{"formula": "TS3 structure on the aqueous-phase pathway for Ge–Si scission of Ge(SiH3)(OH)2-SiH3 (a molecular model of SiGe) by the OH⁻ anion", "case": "no further explicit waters, etchant at 1 mol/L, associative path; at this point: H transfer", "xc": "ωB97M-V/SMD//B3LYP-D4", "intrinsic atomic orbital charge on the central Ge [e]": 1.30, "intrinsic atomic orbital charge on the leaving Si [e]": 0.02}
{"formula": "gas-phase silylation Cu(dmap)2 + Si2H6 → Cu(SiH3)(dmap) + SiH3OCH(CH2N(CH3)2)(CH3)", "case": "dmap: 1-dimethylamino-2-propoxide", "xc": "ωB97X-D3(BJ)", "reaction entropy at 298 K and 1 bar [J/(mol K)]": 46.1, "zero-point contribution to the reaction enthalpy [kJ/mol]": 3.8}
{"formula": "gaseous AsEt", "case": "name: ethylarsenic", "xc": "binary-encounter-Bethe (BEB) theory on G0W0 levels//ωB97X-D3(BJ)", "remark": "not checked against measurements", "electron-impact ionization rate coefficient (Maxwellian electrons, kT = 2 eV) [m³/s]": 5.4e-16, "electron-impact ionization rate coefficient (Maxwellian electrons, kT = 3 eV) [m³/s]": 3.5e-15, "electron-impact ionization rate coefficient (Maxwellian electrons, kT = 5 eV) [m³/s]": 1.9e-14, "electron-impact ionization rate coefficient (Maxwellian electrons, kT = 10 eV) [m³/s]": 8.5e-14}
{"formula": "Cu(dmap)2* to Cu(CH3N(CH3)CH2CH(CH2)O)(dmap)* + H* step on Al-terminated θ-CuAl2(001) at a CH3 precoverage of 3.8 per nm²", "case": "1.83 nm² cell, dmap: 1-dimethylamino-2-propoxide", "xc": "harmonic transition-state theory on RPBE//rev-vdW-DF2", "remark": "the surface itself rearranges; the layer rearranges into a higher form than its reference, and a lower one may exist; a pose with a barely broken bond is lower; an adsorbed state may be short-lived; the search may have missed a lower arrangement of the layer; may be too fast, as any rise to the separated fragments isn't counted", "log10 of the forward rate constant in s⁻¹ (200 °C)": -2.4, "log10 of the forward rate constant in s⁻¹ (300 °C)": 0.2, "log10 of the forward rate constant in s⁻¹ (400 °C)": 2.1}
{"formula": "TaC (tantalum carbide)", "sg": "Fm-3m", "case": "freestanding 2.9-nm-thick (100)-oriented thin film, 13-layer slab", "xc": "RPBE on rescaled r2SCAN geometries", "remark": "not checked against measurements", "excess energy over the bulk crystal (0 K) [eV/atom]": 0.065, "excess energy per nominal surface area (0 K) [J/m²]": 1.33}
{"formula": "bare monoclinic ZrO2(001)", "case": "C atom (in C2H5S; bonded to 2 H, C and S) of reacted EtSH (split into C2H5S (on Zr) and H (on O)), coverage 0.93 per nm²", "xc": "HSE06 ΔSCF on r2SCAN+rVV10 geometries", "remark": "not checked against measurements; the surface is metastable, as it has a lower form; other products may be lower", "core-level C 1s binding-energy shift (relative to C bonded to 2 H, C and S in gaseous EtSH) [eV]": -1.21}
{"formula": "Pt(111), with a quarter layer of O in fcc hollows (2×2)", "case": "C atom (in C9H9O3Ru; bonded to 3 C and Ru; one of 2 alike) of the adsorbed product of the step Ru(dmbd)(CO)3 → C9H9O3Ru* + H* (Ru(dmbd)(CO)3 dissociates at a C-H bond of one of the diene's methyls; dmbd = 2,3-dimethylbutadiene), coverage 0.94 per nm²", "xc": "r2SCAN+rVV10", "remark": "the program warned about the relaxation's electronic state; the product may have lower forms", "shortest bond length C-C [Å]": 1.43, "longest bond length C-C [Å]": 1.47, "bond length C-Ru [Å]": 2.45, "height above the adsorbate-free surface's top heavy atom [Å]": 1.9}
{"formula": "one O atom on free-standing graphene with a divacancy whose 4 rim atoms are replaced by O", "xc": "HSE06-D3(BJ) on r2SCAN+rVV10 geometries", "remark": "r2SCAN+rVV10 missed the one such barrier measured; bonds of the sheet break open; changing places with one of the sheet's atoms may be far easier; changing places with one of the sheet's atoms is probably far easier; partly strain, at r2SCAN+rVV10's lattice constant", "energy relative to the free atom (at the transition state for passing through) [eV]": -1.48, "energy relative to ½ O2 (at the transition state for passing through) [eV]": 1.20, "energy relative to an adatom on the pristine sheet (at the transition state for passing through) [eV]": 0.12}
{"formula": "hexagonal La2O3", "sg": "P-3m1", "case": "point defect Bi_La, charge +1, spin 1/2, about C3v symmetry, nucleus: La with 7 O at 2.35 to 2.74 Å, 3.58 Å from the atom with the most spin, mean of 3 alike", "xc": "r2SCAN on HSE06 geometries", "remark": "this charge is never the stable one; the isotropic part lacks core polarization", "isotropic ¹³⁹La hyperfine coupling a [MHz]": -5.21, "axial ¹³⁹La hyperfine coupling b (A∥ = a + 2b) [MHz]": 0.20}
{"formula": "ferroelectric LiNbO3", "sg": "R3c", "case": "Se on O's site", "xc": "DD-RSH-CAM", "remark": "a less sure level", "transition level above valence band (+4/+2) [eV]": 3.24, "transition level below conduction band (+4/+2) [eV]": 2.95, "transition level above valence band (+2/0) [eV]": 3.72, "transition level below conduction band (+2/0) [eV]": 2.48}
{"formula": "additional F atom in a-Ru72B28", "case": "average over structural realizations", "xc": "DFT-r2SCAN", "remark": "not checked against measurements; a learned potential made the glass", "zero-point correction to the activation energy of permeation (from F2 gas) [eV]": 0.01}
{"formula": "amorphous indium-gallium oxide (1:2 In:Ga)", "case": "O atom (of a hydroxyl; neighbours Ga at 1.87 Å (which has 4 O), Ga at 1.96 Å (6 O); H at 0.976 Å; 0.98 Å from the defect) at interstitial H (charge +1; as a hydroxyl; nearest metals Ga at 2.4 Å, Ga at 2.5 Å, In at 3.0 Å, Ga at 3.2 Å and Ga at 3.3 Å)", "xc": "LAK on r2SCAN geometries", "remark": "such values missed their lab check; a learned potential made the glass; includes a lasting rearrangement of the glass", "quadrupole coupling C_Q of ¹⁷O [MHz]": 6.56, "field-gradient asymmetry η": 0.79}